First-principles data

ordered Ba<sub>0.2</sub>Sr<sub>0.8</sub>Te (space group I4/mmm, tetragonal) by r2SCAN+rVV10 → in-plane (ab) hole effective mass 0.65 m0, c-axis hole effective mass 0.71 m0
ThCr2Si2-type SmNi2As2 by r2SCAN → absolute value of the nuclear quadrupole coupling constant of arsenic 116 MHz, highest-frequency As NQR line 57.8 MHz